trigonal GaAlN2 [P3m1, No. 156] (biaxially strained by +3% in the (0001) plane) was studied in DFT-PBEsol, where its V/N equals 11.4 Å3/atom.

Within DFT-PBEsol, trigonal MgZn3S4 [P3m1, No. 156] is found to have a density of 3.612 g cm⁻³, a ⟨d_NN⟩ of 2.334 Å, a cell parameter a of 3.832 Å, a lattice parameter c of 12.60 Å and an average Mg-site bond length (4 nearest neighbors) of 2.405 Å.

BaCaAl7Ga [P2] (+2% biaxial strain in the (010) plane) was studied in DFT-PBE (remark: doubtful), where its density of states within about 0.2 eV of the Fermi energy equals 0.276 states/eV per atom.

In experiments on CdS (wurtzite, P63mc), the band gap is 2.5 eV. Within DFT-PBEsol, rocksalt CdS (remark: doubtful: the gap is so narrow that the bands may be crossed or inverted) is found to have a calculated smallest direct gap of 1.870 eV.

Within PET-MAD-S 1.6 (machine-learned potential), tetragonal PdAu2Sn2Sb [P-4m2, No. 115] is found to have a formation energy of 0.00 eV atom⁻¹.

hexagonal Li2Fe3TeO8 [P63mc, No. 186] (at 3 gigapascals) was studied in DFT-PBE, where its net magnetization equals 0.84 μB/atom.

Within DFT (LDA), LaNiGa2 [Cmmm] (at 6 GPa) is found to have a V/N of 17.8 Å3/atom.

Ta2Si3Ge [Amm2] was studied in DFT-PBEsol, where its density equals 9.684 g cm⁻³, its ⟨d_NN⟩ equals 2.688 Å, its cell parameter a equals 4.647 Å, its cell length b equals 4.647 Å, its lattice parameter c equals 8.238 Å and its average Ta-site bond length (10 nearest neighbors) equals 2.709 Å.

Within PET-OMat-S (machine-learned potential), monoclinic Co3Ni2Si10 [C2/m, No. 12] is found to have a formation energy of -0.44 eV atom⁻¹.

tetragonal YGa2InN4 [I-4m2, No. 119] was studied in DFT-PBEsol, where its V/N equals 11.7 Å3/atom.

Within DFT-PBEsol, tetragonal CaPb3Se2S2 [P4/mmm, No. 123] is found to have a density of 6.952 g cm⁻³, a ⟨d_NN⟩ of 2.975 Å, a cell parameter a of 5.950 Å, a lattice parameter c of 5.963 Å and an average Pb-site bond length (6 nearest neighbors) of 2.977 Å.

tetragonal AuBS2 [I-42d, No. 122] was studied in PBE+D3(BJ), where its directional harmonic mean hole mass ⟨1/m_h*⟩⁻¹ equals 0.621 m₀.